Calculations on a titanium-site vacancy in rutile titania (charge -3, spin 1/2, about C1 symmetry, nucleus: Ti with 6 O at 1.87 to 2.03 Å, 1.99 Å from the atom with the most spin) with r²SCAN on HSE06 geometries (remark: this charge is never the stable one) yield an e²qQ/h of ⁴⁷Ti of 19.6 MHz and a spin density integrated over the atom's Voronoi cell of -0.033 electrons.